Simulation summary

With r²SCAN+rVV10, we obtain for the reaction Al(OH)2* + F* → Al vacancy + AlF(OH)2(g) at a top Al atom (originally bonded to 6 F) on α-AlF₃(01-12) at its sixfold-coordinated site (cell area 1.92 nm²) (remark: not checked against measurements) an E_des of the etch product of 6.47 eV.
Calculations on the reaction Sc(dmae)2* + F* → Sc vacancy + ScF(dmae)2(g) (dmae = 2-dimethylaminoethoxide) at a top Sc atom (originally bonded to 5 F) on ScF₃(100), fivefold site (cell area 1.62 nm²) with RPBE//r²SCAN+rVV10 (remark: not checked against measurements; a state may be metastable; includes a rearrangement of the surface; the vacancy's form may be peculiar to r2SCAN+rVV10) yield an E_des of the etch product of 3.72 eV.
Calculations on the reaction Zr(dmae)* + 3 F* → Zr vacancy + ZrF3(dmae)(g) (dmae = 2-dimethylaminoethoxide) at a top Zr atom (originally bonded to 6 F; already out on the surface, 6.4 Å from its lattice site) on fluorinated monoclinic ZrO2(-111), with 18.0 F per nm² (in a rebuilt form of the surface, 1.33 nm² cell) with RPBE//r²SCAN+rVV10 (remark: not checked against measurements; the surface has many rebuilt forms, and lower ones may exist; the surface is metastable, as it has a lower form) yield an E_des of the etch product of 0.17 eV.
Calculations on the reaction Ga(HCOO)3* → Ga(HCOO)3(g) at the added Ga atom (originally bonded to 6 F) on GaF₃(01-12) with one added GaF₃ unit (cell area 2.01 nm²) with HSE06-D3(BJ)//r²SCAN+rVV10 (remark: not checked against measurements; a state is an ion pair, not a neutral adsorbed molecule; a state may be metastable) yield an E_des of the etch product of 3.14 eV.
With r²SCAN+rVV10, we obtain for the reaction Sn(C2H5)* + 3 F* → Sn vacancy + SnF3(C2H5)(g) at a top Sn atom (originally bonded to 6 F) on SnF₄ (001) (cell area 1.65 nm²) (remark: not checked against measurements) an E_des of the etch product of 4.84 eV.
With ωB97M-V//r²SCAN+rVV10, we obtain for the reaction Y(CO)* + 3 F* → Y vacancy + YF3(CO)(g) at a top Y atom (originally bonded to 3 O and 3 F) on fluorinated bixbyite Y2O3(111), with 3.1 F per nm² (1.94 nm² cell) (remark: not checked against measurements; a state may be metastable) an E_des of the etch product of 8.71 eV.
With rev-vdW-DF2//r²SCAN+rVV10, we obtain for the reaction Li(N2H4)* + F* → Li vacancy + LiF(N2H4)(g) at a top Li atom (originally bonded to 5 F) on LiF(100) (1.18 nm² cell) (remark: not checked against measurements) an E_des of the etch product of 3.25 eV.
Calculations on the reaction Zn(PMe3)2* + 2 F* → Zn vacancy + ZnF2(PMe3)2(g) at a top Zn atom (originally bonded to 5 F) on ZnF₂ (110) (cell area 1.65 nm²) with r²SCAN+rVV10 (remark: not checked against measurements; a state may be metastable) yield an E_des of the etch product of 3.78 eV.
With rev-vdW-DF2//r²SCAN+rVV10, we obtain for the reaction Mn(CF3COO)2* → Mn vacancy + Mn(CF3COO)2(g) at a top Mn atom (originally bonded to 5 Cl) on MnCl₂ (10-14) (cell area 1.58 nm²) (remark: not checked against measurements) an E_des of the etch product of 2.33 eV.
Calculations on the reaction Y(CH3)2* + F* → YF(CH3)2(g) at the added Y atom (originally bonded to 6 F) on YF₃(010) with one added YF₃ unit (cell area 1.66 nm²) with ωB97M-V//r²SCAN+rVV10 (remark: not checked against measurements) yield an E_des of the etch product of 3.11 eV.
With r²SCAN+rVV10, we obtain for the reaction Pb(py)2* + 2 F* → Pb vacancy + PbF2(py)2(g) (py = pyridine) at a top Pb atom (originally bonded to 7 F) on (111) crystal plane of beta-phase PbF₂, as a surface (cell area 1.35 nm²) (remark: not checked against measurements; a state may be metastable; crowded by its periodic images; the vacancy's form may be peculiar to r2SCAN+rVV10) an E_des of the etch product of 2.63 eV.
Calculations on the reaction ZrH3* + F* → Zr vacancy + ZrH3F(g) at a top Zr atom (originally bonded to 6 F) on (-111) crystal plane of beta-phase ZrF₄, as a surface (cell area 1.80 nm²) with ωB97M-V//r²SCAN+rVV10 (remark: not checked against measurements) yield an E_des of the etch product of 3.11 eV.
With rev-vdW-DF2//r²SCAN+rVV10, we obtain for the reaction Al(SCH3)* + 2 F* → Al vacancy + AlF2(SCH3)(g) at a top Al atom (originally bonded to 3 F and 3 O) on (0001) surface of fluorinated α-Al₂O₃, 10.2 F atoms/nm² (on a reconstructed surface, cell area 1.37 nm²) (remark: not checked against measurements; the surface has many rebuilt forms, and lower ones may exist) an E_des of the etch product of 4.80 eV.
Calculations on the reaction Hf(C2H5)4* → Hf vacancy + Hf(C2H5)4(g) at a top Hf atom (originally bonded to 6 F) on amorphous HfF4 (1.39 nm² cell) with RPBE//r²SCAN+rVV10 (remark: not checked against measurements; one site of one small amorphous model) yield an E_des of the etch product of -0.30 eV.